Simulation summary

r²SCAN+rVV10 gives Cs₃RbKI₅ (R3m, #160) a magnetic moment per atom of 0.00 Bohr magnetons per atom.